First-principles data

## dissociative (e,2e) ionization of gas-phase RuH(CO) to CO⁺ and neutral RuH
B2GP-PLYP-D3(BJ)//ωB97X-D3(BJ) results
remark: not checked against measurements
minimum energy thermochemically required for the reaction at 0 K: 16.40 eV